Calculated properties

Formula & Space group & System & Theory & Remark & Result \\
\hline
Ni(111) with adsorbed O$_{3}$ & - & - & rev-vdW-DF2 & a stray imaginary mode, so a lower structure may lie near; some starts fell apart, so it may be short-lived & shortest bond from adsorbate O to surface Ni 1.89 Å; longest O-O bond length within the adsorbate 1.48 Å \\
amorphous multicomponent oxide with In, Ga and Zn cations in a mole ratio of 4:1:1 & - & Ga atom (bonded to 6 O at 1.91 to 2.13 Å), sample 4, generated by quenching, no defect introduced & DFT-r2SCAN & such values missed their lab check; a learned potential made the glass & quadrupole coupling C_Q of ⁷¹Ga 11.0 MHz; field-gradient asymmetry η 0.64 \\
a free-standing (110) film of 7 cation layers cut from polar orthorhombic (Pca21) Hf0.5Zr0.5O2 & - & polar axis c, Hf and Zr in alternate planes, bare & HSE06 on r2SCAN+rVV10 geometries & not checked against measurements; the k-mesh can miss a band edge & ionisation energy (face with the higher vacuum level) 6.23 eV; ionisation energy (face with the lower vacuum level) 6.08 eV; electron affinity (face with the higher vacuum level) 1.56 eV; electron affinity (face with the lower vacuum level) 1.42 eV; computed band gap (counting any surface states) 4.67 eV \\
HCl/InP(110) (8.2 molecules nm⁻² adsorbed on the clean surface) & - & removal of one surface atom as InCl3(g), periodic surface cell, 1.47 nm² in area & HSE06//r2SCAN+rVV10 & not checked against measurements; a rebuilt layer, which a real surface needn't reach; an upper bound & removal energy (at the easiest site found, with any ligands taken from the surface) 1.57 eV \\
free-standing wz-AlN(10$\bar{1}$0) (bulk space group P6_3mc, thickness of 6 cation layers) & - & 2×1 supercell, 3 H$_{2}$O adsorbed on each surface per 31 Å² cell & one-shot HSE06 on r2SCAN+rVV10 orbitals and geometries & not checked against measurements & energy relative to the bulk wurtzite (P63mc) phase and free H2O at 0 K -240.0 meV per cation \\
CH$_{2}$C(CH$_{2}$)C(CH$_{2}$)CH$_{2}$(a) → CH$_{2}$C(CH)C(CH$_{2}$)CH$_{2}$(a) + H(a) on the (110) face of CsCl-prototype RuSi terminated by both Ru and Si & - & - & optB88-vdW//rev-vdW-DF2 & the same calculation in rev-vdW-DF2 missed its lab check & activation barrier from the adsorbed reactant 1.03 eV \\
Ti-doped t-HfO$_{2}$ (P42/nmc, 18.8% Ti on cation sites) & - & fully relaxed Hf$_{26}$Ti$_{6}$O$_{64}$ supercell, one special quasi-random structure & HSE06 on r2SCAN+rVV10 geometries & the same calculation in r2SCAN+rVV10 missed its lab check; the tetragonal cell is distorted, and is tetragonal only on average & energy relative to the polar Pca21 phase 9.9 meV per formula unit \\
a-InGaO (In:Ga = 1:1) & - & O atom (bonded to 2 In and 2 Ga; 3.63 Å from the defect) at interstitial H (charge +1; as a hydroxyl; nearest metals Ga at 2.4 Å, Ga at 2.5 Å, In at 2.5 Å, In at 2.6 Å and Ga at 3.1 Å) & DFT-r2SCAN & such values missed their lab check; a learned potential made the glass & quadrupole coupling C_Q of ¹⁷O 1.45 MHz; field-gradient asymmetry η 0.73 \\
Pca2₁ Hf$_{0.75}$Zr$_{0.25}$O$_{2}$ with 6.25% La on cation sites, compensated by vacancies on 1.56% of O sites & - & fully relaxed Hf$_{23}$Zr$_{7}$La$_{2}$O$_{63}$ supercell, one special quasi-random structure & DFT-r2SCAN & not checked against measurements & Hill bulk modulus 200 GPa; Hill shear modulus 102 GPa \\
trimolybdenum silicide (Mo$_{3}$Si) & Pm$\bar{3}$n & off-center substitutional B at the Mo site & DFT-PBEsol & not checked against measurements & formation energy relative to that of B's most stable site (extreme Mo-rich limit, where a native defect costs no energy) 2.90 eV; formation energy relative to that of B's most stable site (extreme Si-rich limit, where a native defect costs no energy) 0.00 eV; formation energy relative to that of B's most stable site (chemical potentials midway between their two extremes) 1.04 eV \\
As–Hf pair (neutral atoms, isolated) & - & lowest electronic state found, head-on collision, vs. center-of-mass energy & scalar-relativistic PBE0 & not checked against measurements & distance of closest approach (at 300 eV) 0.895 Å; distance of closest approach (at 1000 eV) 0.666 Å; distance of closest approach (at 3000 eV) 0.4898 Å \\
vapor-phase oxidative addition (OA) step Ru(CO)$_{4}$ + CH$_{4}$ → RuH(CH$_{3}$)(CO)$_{4}$ & - & - & PBE0-D3(BJ)//ωB97X-D3(BJ) & the same calculation in ωB97M-V missed its lab check on activation energies & activation enthalpy at 298 K (from separated reactants, singlet path) 56.8 kJ/mol \\
amorphous multicomponent oxide with In, Ga and Zn cations in a mole ratio of 2:1:1 & - & O atom (bonded to 1 In, 1 Ga and 1 Zn at 1.84 to 2.03 Å), sample 3, generated by quenching, no defect introduced & r2SCAN with semicore states & such values missed their lab check; a learned potential made the glass & quadrupole coupling C_Q of ¹⁷O 3.74 MHz \\
hexagonal lanthana & - & Zr$_{La}$, total magnetic moment 0 μB for q = +1 and 1 μB for q = 0, metastable configuration at q = +1 & DFT-HSE06 & such values missed their lab check & relaxation energy (charge +1, from the geometry of charge 0) 1.12 eV; Huang Rhys factor (charge +1, from the geometry of charge 0) 33; effective phonon energy (charge +1, along the +1/0 configuration coordinate) 29 meV; effective phonon energy (charge 0, along the +1/0 configuration coordinate) 27 meV \\
oxygen vacancy (V_O) close to the interface between amorphous Al$_{2}$O$_{3}$ and amorphous InGaZnO$_{4}$ & - & a-InGaZnO$_{4}$ side, 5.1 Å from interface 2, local coordination 2 In + 2 Zn & HISS & one site in one model; includes a wider rearrangement of the stack; not converged with the cell's size; a lower structure may be missing; the same calculation in HSE06 missed its lab check & effective correlation energy U (charge +1) -1.45 eV \\
SiMe4 adsorbed on hydroxylated monoclinic ZrO2(-111), with 4.5 bridging OH per nm² & - & coverage 0.75 per nm², intact & r2SCAN+rVV10 & - & net Bader charge on the adsorbate 0.00 e; vacuum level shift on adsorption -0.13 eV \\